Calculated properties

alpha-quartz GeO2, phosphorus–hafnium complex (P_Ge–Hf_Ge), charge 0, spin 1/2, about C1 symmetry, nucleus: O with 1 P at 1.53 Å and 1 Hf at 2.23 Å, 2.63 Å from the atom with the most spin / r²SCAN on HSE06 geometries (remark: this charge is never the stable one) / ¹⁷O quadrupole coupling constant: -4.35 MHz / net unpaired spin inside the atomic Voronoi polyhedron: 0.098 electrons
amorphous HfO2 with 6.7 OH per nm², band of the O-H stretch of hydrogen-bonded OH bonded to two Hf (one mode per cell) at the reacting site before the step O-H* + O-HfCl3* → (O)2HfCl2* + HCl (earlier: HfCl4 binds at O-H and loses Cl as HCl), 1.2 nm² cell / rev-vdW-DF2 (remark: such values missed their lab check in r2SCAN+rVV10; one small patch, and a learned potential made the glass) / harmonic frequency: 2468 1/cm
InAl3P4 (space group P-43m), nitrogen at an interstitial site (N_i), alloy with ordered site occupancies / hybrid DFT (HSE06) / nearest-neighbour distance dNN of N (neighbour: P), charge +1: 1.75 angstrom / nearest-neighbour distance dNN of N (neighbour: P), charge 0: 1.66 angstrom / nearest-neighbour distance dNN of N (neighbour: P), charge -1: 1.72 angstrom
amorphous multicomponent oxide with In, Ga and Zn cations in a mole ratio of 5:1:6, In atom (bonded to 4 O at 2.03 to 2.10 Å), pristine structure from quench run 5 / LAK on r²SCAN geometries (remark: such values missed their lab check, which had only other elements; a learned potential made the glass) / ¹¹⁵In nuclear quadrupole coupling constant (C_Q): -178 MHz
ZnSe, vacancy–aluminum complex (V_Zn–Al_Zn), minimum-energy configuration at every charge state / DFT (r2SCAN) (remark: not checked against measurements) / defect relaxation volume in charge state -1 at EF = E_VBM: -12.0 Å³ / relaxation volume (charge state -1, electron reservoir at the CBM): -22.5 Å³ / min. slope of formation energy vs. (001) biaxial tensile strain across orientational variants of the defect, q = -1, EF = VBM: 35 meV/% / largest (most positive) strain derivative of the formation energy among defect orientations, (001) biaxial tension, charge state -1, Fermi level at the valence band maximum: 43 meV/% / dE_f/dε for uniaxial stress ∥ [110] (ε > 0 in tension, q = -1, EF = E_VBM, min. over orientations): 15 meV/% / max. dE_f/dε over orientations (uniaxial stress ∥ [110], tensile ε > 0, q = -1, EF = E_VBM): 22 meV/%
amorphous In-Zn oxide (In:Zn = 1:3), O atom (bonded to 4 Zn; 2.77 Å from the defect) at an O vacancy holding one H (charge -1; as H on metal; the missing O was bonded to 1 In and 3 Zn; nearest metals Zn at 1.3 Å, In at 2.0 Å, Zn at 2.1 Å, Zn at 2.3 Å and Zn at 3.1 Å) / HSE06 on r²SCAN geometries (remark: such values missed their lab check; a learned potential made the glass; it may ionize in a larger cell; metals trap two of the electrons, and in HSE06 such forms are almost never as stable as charge +1) / ¹⁷O C_Q: -2.25 MHz
Ru substituting for Sc at the coincidence interface of Al3Sc(111) with Ru(0001), area per solute 0.87 nm², surface cell ratio 3:13, relative rotation 16.1°, residual Ru strain 2.7% / 2.7% / DFT (r2SCAN) (remark: not checked against measurements; an idealized interface, with no sites tried inside the Ru) / lowest segregation energy, referenced to a substitutional site in bulk Al3Sc (negative values favour segregation): -1.37 eV
TiTaN2 (space group I4_1/amd), gold diffusing by the vacancy mechanism, ordered alloy, substitutional on the N site, paired with a N vacancy / PBEsol on r²SCAN geometries (remark: not checked against measurements; activation energies built on it missed their lab check) / migration energy along [010]: 2.94 eV / Em (3D), upper bound: 3.03 eV / highest transition-state energy among the impurity hops, referenced to the ground-state impurity–vacancy complex: 2.37 eV
bare (110) surface of GaSb, etch step *GaF + HF(g) → *GaF-F + H (on 1 Sb), where F is shared with Ga (HF splitting its H-F bond; once the site has reacted with 1 HF), supercell cross-section 1.58 nm² / r²SCAN+rVV10 / length of the new gallium–fluorine bond in the reaction product: 2.01 angstrom
cyclo[C(O)CHCHCHCHCH]* → cyclo[CCHCHCHCHCH]* + O* on Rh(100) / r²SCAN+rVV10//rev-vdW-DF2 (remark: not checked against measurements) / reaction energy at infinite separation of the adsorbed species: 0.64 eV
bromine loss from adsorbed SiBrI3 (SiBrI3* → SiI3* + Br*) on the Mo/Si-terminated (110) slab of tetragonal MoSi2 / harmonic transition-state theory on r²SCAN+rVV10//rev-vdW-DF2 (remark: the same calculation in rev-vdW-DF2 missed its lab check on barriers; the barrier may be too low, as DFT didn't follow the whole path) / log10(kf/s⁻¹) at 200 °C: 8.3 / log10(kf/s⁻¹) at 300 °C: 9.0 / log10(kf/s⁻¹) at 400 °C: 9.5 / log10 of the reverse rate constant in s⁻¹ at 300 °C, per site at unit coverages: 2.5 / log10 of the fraction of gas-phase collisions with the surface that lead to reaction at 300 °C: 0.0
H/Si(001)-(2×1) (fully covered apart from the reacting sites), band of the Ge-H stretch of GeH bonded to Ge and two Si (one mode per cell) at the reacting site after the step Ge2H6(g) → Ge2H5* + H* (at the two atoms of one dimer (bare Ge and bare Ge)), supercell cross-section 2.4 nm² / rev-vdW-DF2 (remark: the product may have lower forms) / average bond length for the stretching mode: 1.554 angstrom